Simulation summary

LDA gives MoVS4 in P-3m1 a density of states within about 0.4 eV of the Fermi energy of 0.366 states/eV per atom, a degree of spin polarisation around E_F of -7.31 % and a maximum spin magnetic moment on a single atom of 0.366 μ_B.

PBE+D3(BJ) gives Bi₂Sb₂SeTe₅ in P2/m, #10 a ΔH_f of -0.2 eV/atom.

r2SCAN gives a neutral V_As center (site 1 of 5) in Ga₆As₅Sb in P1, #1 (supercell size: 24 atoms) an average outward displacement of the defect's nearest neighbors of -0.124 Å and a largest displacement of a host atom of 0.523 Å.

PBEsol gives a Cu_Au center in LaAu in Cmcm, #63 (-0.5% biaxial strain in the (001) plane, 1/12 doping) a density of states within about 0.4 eV of the Fermi energy of 0.850 states/eV per atom.